When ZrNb3Si2C6 (P3m1) is calculated with PBE, the density of states within about 0.4 eV of the Fermi level is 0.295 states/eV per atom.

We ran PBE on a sheet of silicon monophosphide and found that its electron affinity is 3.9 eV.

We ran LDA on the (110) surface of KNaH2 (P4/mmm) (7.7 Å film) and found that its electron affinity is 1.5 eV.

When the (010) surface of HfZrO4 (Pmmn) (3.6 Å film) is calculated with r2SCAN, the mean distance to the nearest neighbour is 1.984 Å, the distance between the film's outermost nuclei is 1.896 Å and the shortest distance between two atoms is 1.972 Å.

We ran PBEsol on Co2AlSi2 (P-3m1) and found that its volume is 12 Å³ per atom.

When Sb substituting for Cd in CdZn3Se4 (P-43m) (1-in-4 replacement) is calculated with SevenNet-l3i5 (machine-learned potential), the substitution energy is 1.6 eV.

We ran r2SCAN on Ga substituting for Si (site 2 of 4) in Si6C5Ge (Pmm2) (16.7% Ga doping) and found that its density of states within about 0.4 eV of the Fermi level is 0.201 states/eV per atom.

When Al substituting for Hf in HfSnS4 (P-3m1) (1-in-4 replacement) is calculated with r2SCAN+rVV10, the calculated widest gap near the Fermi level is 1.139 eV and the calculated gap between filled and empty levels is 0.000 eV.